## Y₂Sc₂AlN₅ [C2/m]
DFT-r2SCAN results
crystal density: 4.945 g cm⁻³
nearest-neighbor distance averaged over all atoms: 2.183 angstrom
cell parameter a: 10.79 angstrom
unit-cell edge length b: 3.279 angstrom
cell parameter along the c axis: 8.005 angstrom
lattice parameter β (conventional cell): 120.1 degrees